Simulation summary

[r²SCAN disordered spins, mean field] manganous ferrite in Imma, #74, transition: Curie: mean-field Curie temperature from disordered spins = 1091 K
[r²SCAN disordered spins, mean field] cupric chromite in I41/amd, #141, transition: Curie: mean-field Curie temperature from disordered spins = 267 K